First-principles data

Mg2HgCdSe4 (magnesium mercury cadmium selenide) (P3, #143) / SCAN (remark: doubtful: it includes the strain energy of another functional's geometry) / ΔE relative to the P3m1 configuration: 0.385 meV per atom
Hf3TiC2S2 (P-6m2, #187) / AM05 (remark: doubtful: it includes the strain energy of another functional's geometry) / ΔE relative to the P3m1 configuration: 1.965 meV per atom
Pb3SnCd2Te6 (P-3m1), P-3m1 order with 0% unlike pairs / r2SCAN / ΔE relative to the P3m1 configuration: -0.361 meV per atom
IrCoCu2Al6 intermetallic (P-3m1, #164), P-3m1 order with 33% unlike pairs / HSEsol (remark: doubtful: it includes the strain energy of another functional's geometry) / ΔE relative to the P3m1 configuration: 0.468 meV per atom
Hf3ZrC2S2 (P-6m2), P-6m2 order with 20% unlike pairs / r²SCAN-L (remark: doubtful: it includes the strain energy of another functional's geometry) / ΔE relative to the P3m1 configuration: -0.040 meV per atom
ScHf3C2Te2 (P-3m1, #164), P-3m1 order with 17% unlike pairs / HSE06 (remark: doubtful: it includes the strain energy of another functional's geometry) / ΔE relative to the P3m1 configuration: -0.318 meV per atom
Ti3TaAl2N2 (P-6m2) / PBEsol (remark: doubtful) / ΔE relative to the P3m1 configuration: 4.886 meV per atom
WSSe (P-6m2, #187), P-6m2 order with 7% unlike pairs / rev-vdW-DF2 / ΔE relative to the P3m1 configuration: 0.860 meV per atom